First-principles data

Within DFT-r2SCAN, potassium interstitial in amorphous Ru72B28 (seeded in the largest open-volume sites and relaxed, site-averaged) (remark: a learned potential made the glass) is found to have an electrons lost by K at its resting site (Bader analysis) of 0.60 e, a volume enclosed by the zero-flux surfaces around K at its equilibrium site of 13.1 Å3, a local magnetic moment of K in the relaxed position of 0 μ_B and a shortest interatomic distance from K after relaxation of 2.65 Å.

Within DFT-r2SCAN, a K substitutional on Ni in trigonal Ni2Al3 [No. 164] is found to have a K Bader charge of 0.46 e, a magnetic moment on the K atom of 0 μ_B, a relaxation volume of 23.0 Å3, a shortest potassium-aluminum distance of 2.42 Å and a shortest potassium-nickel distance of 3.05 Å.